Calculations on the recoil ejection of Sr from the surface of bare tetragonal SrTiO3(001), TiO2-ended (Sr sitting 1.85 Å below the top atom, 12-fold coordinated to substrate O, one run after a 21.69 eV kick straight out along the normal, lateral cell area 1.21 nm², 0 K) with r²SCAN molecular dynamics yield a Sr rise (t = 7.85 fs) of 0.54 Å, a Sr rise (t = 16.09 fs) of 1.08 Å, a Sr rise (t = 23.66 fs) of 1.52 Å, a Sr rise (t = 33.55 fs) of 2.06 Å, a Sr rise (t = 41.9 fs) of 2.51 Å and a Sr rise (t = 51.72 fs) of 3.05 Å.